Computed values

rhombohedral MgN2Zr (#166), (11-20) surface plane, 4.8 Å film; DFT-PBEsol; work function Φ: 3.2 eV